tetragonal ordered LaAu₂In₀.₅Al₁.₅ (P4̄m2, No. 115); r2SCAN; maximum ρλ over the transport axes: 22.0 ×10⁻¹⁶ Ω m²